Computed values

orthorhombic Pmc2₁ MgZnO2 with Mo at 2.6×10²¹ cm⁻³ on 12.5% of Mg sites, ordered alloy, periodic array of neutral dopants, at the undoped r2SCAN lattice, site symmetry 1, no spin-orbit coupling by LAK on r2SCAN geometries (remark: not checked against measurements; the host is distorted throughout the cell; another form is close in energy, and other methods may prefer it) => calculated mean energy of the third-lowest majority-spin impurity band in the gap (above the valence band edge) 2.26 eV, calculated bottom of the third-lowest majority-spin impurity band in the gap (above the valence band edge) 2.12 eV, calculated top of the third-lowest majority-spin impurity band in the gap (above the valence band edge) 2.33 eV, filling of the third-lowest majority-spin impurity band in the gap 100 %, share on Mo of the third-lowest majority-spin impurity band in the gap 54 %, share on Mo's neighbors of the third-lowest majority-spin impurity band in the gap 18 %